V_Al near the interfaces of SiO₂ on polar-terminated Al₀.₂₅Ga₀.₇₅N, 1.4 Å into the Al0.25Ga0.75N from interface 2, the N face, (000-1), of Al0.25Ga0.75N against SiO2, at a site bonded to 4 N; HISS (remark: one site in one model; the same calculation in HSE06 missed its lab check); effective correlation energy U_eff at charge state -2 0.99 eV
extra O atom at an interstitial site near the amorphous Al₂O₃/amorphous In₃GaZn₂O₈ interface, 1.5 Å into the amorphous Al2O3 from interface 2, bonded to 2 O at charge +2, bonded to 2 Al + 1 Ga at charge -2; HSE (remark: one site in one model; not converged with the cell's size; its depth differs with its charge; this method missed its lab check); effective correlation energy U_eff at charge state +1 0.45 eV
V_Al near the Al₀.₂₅Ga₀.₇₅N/GaN(0001) interface, with the Al₀.₂₅Ga₀.₇₅N pseudomorphic, 1.6 Å into the Al0.25Ga0.75N from interface 1, the Ga face, (0001), of GaN against Al0.25Ga0.75N, at a site bonded to 4 N; r²SCAN (remark: one site in one model; the defect moves or rebonds away from this site; the same calculation in HSE06 missed its lab check); effective correlation energy U_eff at charge state +3 0.69 eV
O-vacancy defect near the interface between SiO₂ and GaN(11̄00), 5.4 Å into the amorphous SiO2 from interface 1, at a site bonded to 2 Si; HSE (remark: one site in one model; this method missed its lab check); effective correlation energy U_eff at charge state +1 -1.51 eV
Cu_Ga near the a-Al₂O₃/a-InGa₃Zn₂O₈ interface, 0.4 Å into the amorphous InGa3Zn2O8 from interface 1, at a site bonded to 4 O; HSE (remark: one site in one model; includes a wider rearrangement of the stack); effective correlation energy U_eff at charge state 0 0.50 eV
H interstitial near where pseudomorphic In₀.₅Ga₀.₅P meets the (001) face of GaAs, 7.1 Å into the GaAs from interface 1, bonded to 1 As + 1 Ga at charge +1, bonded to 1 Ga at charge -1; HSE (remark: one site in one model; this method missed its lab check); effective correlation energy U_eff at charge state 0 -0.86 eV
interstitial H near the interface of GeO2 on Ge(110), 4.8 Å into the amorphous GeO2 from interface 2, bonded to 1 O at charge +1, bonded to 1 O at charge -1; TASK (remark: one site in one model; the H stays a proton, with its electrons on the stack's own atoms; its depth differs with its charge; the same calculation in HSE06 missed its lab check); effective correlation energy U_eff at charge state 0 -0.58 eV
germanium vacancy (V_Ge) in the vicinity of the Ge(001)-HfO₂ interface, 7.5 Å into the Ge from interface 1, the upper (001) face of Ge against HfO2, at a site bonded to 4 Ge; TASK (remark: one site in one model; not converged with the cell's size; the same calculation in HSE06 missed its lab check); effective correlation energy U_eff at charge state -2 0.31 eV
interstitial H atom near the interface of a SiO₂ layer on Si(001), 1.2 Å into the Si from interface 1, bonded to 2 Si at charge +1, bonded to 1 Si at charge -1; TASK (remark: one site in one model; the same calculation in HSE06 missed its lab check); effective correlation energy U_eff at charge state 0 -0.13 eV
O_i at the a-SiO₂/a-InGaZnO₄ interface (model no. 2), 4.0 Å into the amorphous InGaZnO4 from interface 2, bonded to 2 In + 1 Zn at charge +2, bonded to 2 In + 1 Zn at charge -2; HSE (remark: one site in one model; the defect moves or rebonds away from this site; this method missed its lab check); effective correlation energy U_eff at charge state +1 0.76 eV
interstitial oxygen near the interface of SiO₂ on Si₃N₄, 1.5 Å into the amorphous Si3N4 from interface 2, bonded to 3 Si at charge +2, bonded to 2 Si at charge -2; HISS (remark: one site in one model; the defect moves or rebonds away from this site; its depth differs with its charge; the same calculation in HSE06 missed its lab check); effective correlation energy U_eff at charge state -1 -1.27 eV
Ga_Si near the Si₃N₄/Al₀.₂₅Ga₀.₇₅N heterointerface on the polar faces, 5.6 Å into the amorphous Si3N4 from interface 1, the metal face, (0001), of Al0.25Ga0.75N against Si3N4, at a site bonded to 4 N; TASK (remark: one site in one model; includes a wider rearrangement of the stack; involves a charge at which the stack's own anions bond to each other; the same calculation in HSE06 missed its lab check); effective correlation energy U_eff at charge state 0 0.18 eV
a Ge vacancy near the interface of Al2O3 on Ge(001), 0.6 Å into the Ge from interface 1, the upper (001) face of Ge against Al2O3, at a site bonded to 2 Ge + 2 O; HSE (remark: one site in one model; includes a wider rearrangement of the stack; the carrier is trapped on other atoms nearby; its rebonding leaves an atom further out short of a bond; not converged with the cell's size; this method missed its lab check); effective correlation energy U_eff at charge state -1 0.35 eV
O vacancy near the interface of orthorhombic HfO₂(100) on amorphous SiO₂, 4.5 Å into the orthorhombic HfO2 from interface 2, at a site bonded to 3 Hf; r²SCAN (remark: one site in one model; the same calculation in HSE06 missed its lab check); effective correlation energy U_eff at charge state +1 0.54 eV; effective correlation energy U_eff at charge state 0 1.17 eV; effective correlation energy U_eff at charge state -1 0.05 eV
interstitial O near the SiO₂/4H-SiC interfaces on both polar faces (model 3), 2.8 Å into the amorphous SiO2 from interface 1, the Si face, (0001), of 4H-SiC against SiO2, bonded to 2 Si at charge 0, bonded to 2 Si at charge -2; HISS (remark: one site in one model; the defect moves or rebonds away from this site; the same calculation in HSE06 missed its lab check); effective correlation energy U_eff at charge state -1 0.84 eV